Compound  Space group  System  Functional  Remark  Result
zinc-blende GaP  -  arsenic substitutional on gallium (As<sub>Ga</sub>)  HSE  -  distance from the As atom to its nearest neighbour, P (charge 0) 2.42 Å; displacement of the As atom from the lattice site (charge 0) 0.19 Å; distance from the As atom to its nearest neighbour, P (charge -1) 2.39 Å; displacement of the As atom from the lattice site (charge -1) 0.79 Å
zinc-blende InP  F-43m  interstitial As  DD-RSH-CAM  the guest may have taken a host atom's site  distance from the As atom to its nearest neighbour, P (charge +1) 2.49 Å; distance from the As atom to its nearest neighbour, In (charge 0) 2.55 Å